- zincblende ZnSe (F4̄3m, No. 216), +2.25% [110] uniaxial strain: DD-RSH-CAM calculated minimum direct band gap 2.873 eV; vs experimental value: unstrained ZnSe (zincblende, F-43m): band gap = 2.67 eV
- KTlCu₄Nb₂S₈ (Pm, No. 6), ε_biax = +2% in the (100) plane: DD-RSH-CAM+SOC calculated minimum direct band gap 3.112 eV
- CsPdO₆I (P312, No. 149): DD-RSH-CAM calculated minimum direct band gap 5.239 eV
- Ag₃VTe₄ (P4̄3m, No. 215), ε_biax = +2% in the (110) plane: GGA-PBEsol calculated minimum direct band gap 0.598 eV
- KAlSeTe (I212121): r²SCAN calculated minimum direct band gap 3.080 eV
- LaIrSi (P4/nmm, No. 129): HSE calculated minimum direct band gap 0.676 eV
- SnSi₅C₆ (P4̄m2, No. 115): r2SCAN+D3(BJ) calculated minimum direct band gap 1.488 eV
- CaCuTeF (P4/nmm), +1.5% biaxial strain in the (001) plane: r²SCAN calculated minimum direct band gap 2.174 eV
- spinel Sn3N4 (Fd-3m): B3PW91 calculated minimum direct band gap 1.967 eV; vs experimental value: band gap = 1.55 eV (γ, spinel)
- Ag₂CdI₄ (I4̄2m, No. 121), ε_biax = -1.2% in the (100) plane: HISS calculated minimum direct band gap 3.375 eV, strain energy per atom 0.510 meV per atom, half-trace of the in-plane stress tensor (compression negative) -0.174 GPa
- Sr3In2O5Se (P4/mmm): revTPSS calculated minimum direct band gap 0.938 eV
- BeO (P42/mnm), -2% biaxial strain in the (110) plane: HSE calculated minimum direct band gap 9.331 eV; vs experimental value: unstrained BeO (P63mc): band gap = 10.5 eV (300 K, average over anisotropy)
- ordered Ba₀.₅Ca₀.₅S (P6₃/mmc, No. 194): HSE calculated minimum direct band gap 3.687 eV
- ordered K₀.₂₅Rb₀.₇₅AgSe (I4mm, No. 107): r2SCANh calculated minimum direct band gap 1.498 eV
- Ga₂AlPAs₂ (P3m1, No. 156), ε_biax = +1.5% in the (0001) plane: OFR2 calculated minimum direct band gap 1.157 eV
- Na₃TeH (Pm3̄m, No. 221): DD-RSH-CAM calculated minimum direct band gap 4.505 eV
- Ag2AlBS4 (I-4), +1.5% biaxial strain in the (001) plane, other dimensions held: PBEsol0 calculated minimum direct band gap 3.861 eV
- AgCuAl₂O₄ (P6̄m2, No. 187), ε_biax = -2.4% in the (0001) plane: LDA (VWN) calculated minimum direct band gap 1.888 eV
- CsInBr₃ (Imm2, No. 44): HSE calculated minimum direct band gap 3.615 eV
- CsCdInBr₂Cl₄ (C2, No. 5), in the CsZnInBr₂Cl₄ lattice: HSE calculated minimum direct band gap 4.642 eV
- ScGeNO₂ (Imma, No. 74): HSE calculated minimum direct band gap 2.511 eV
- CsKMg2As2 (P4mm): HSE calculated minimum direct band gap 1.788 eV
- ordered Cu₂Sn₀.₅Ge₀.₅S₃ (Cm, No. 8): HSE calculated minimum direct band gap 0.717 eV
- BaPb₂O₃ (Imma, No. 74): r²SCAN calculated minimum direct band gap 1.865 eV